Computed values

According to SCAN+rVV10, Na5RuO4 [C2/m] has a net magnetization of 0.30 μ_B/atom.